First-principles data

MgO (Fm-3m), Li on Mg's site next to interstitial H, charge 0, atom: Mg with 1 H at 1.99 Å and 6 O at 1.99 to 2.24 Å, 2.0 Å from the defect by r2SCAN ΔSCF (remark: such values missed their lab check, which had only other elements; the frozen core may make Mg's shifts 10 to 20% too large) → Mg 2p XPS chemical shift relative to the defect-free host 0.25 eV, Mg 2p BE shift due to initial-state effects, relative to the perfect lattice 0.28 eV, screening contribution to the Mg 2p binding-energy shift with respect to the pristine crystal -0.03 eV
baddeleyite-type hafnium oxide, Mg on the Hf site next to Ti on the Hf site, charge -2, atom: Mg with 7 O at 2.07 to 2.49 Å, part of the defect by r2SCAN ΔSCF (remark: such values missed their lab check, which had only other elements; the frozen core may make Mg's shifts 10 to 20% too large) → Mg 2p binding energy minus that of magnesium substituting for hafnium in charge state -2 0.17 eV, Mg 2p initial-state CLS vs. Mg_Hf (q = -2) 0.19 eV, final-state contribution to the Mg 2p core-level shift relative to Mg on the Hf site in charge state -2 -0.02 eV